Calculated properties

r2SCAN run on Ti4Al2C3 [P-3m1] finished: net moment = 0.00 μB per atom
r2SCAN run on Nb2SnC [R-3m] finished: net moment = 0.00 μB per atom